DFT results

1. bare W(110) slab, MoO2Cl2 adsorbed on a full inhibitor layer of aniline (bound by aniline → C6H6N* + ½ H2; 2.7 per nm²), less one molecule per cell,, A = 1.48 nm² per cell: r2SCAN+rVV10 minimum interatomic distance between Mo of the adsorbed molecule and W of the substrate surface 2.54 Å, minimum interatomic distance between O of the adsorbed molecule and W of the substrate surface 2.04 Å, z-position of the precursor Mo relative to the top heavy atom of the undisturbed layer -0.3 Å, net QTAIM (Bader) charge of the adsorbed species -2.16 e